First-principles data

MnIrCoGe (F-43m), Fe substituting for Ir, 1 in 8
functional: DFT-PBEsol
substitutional energy: -0.12 eV

Ti3NbAl2C2 (P3m1), Hf substituting for Nb, 1 in 4
functional: DFT-r2SCAN
substitutional energy: -0.03 eV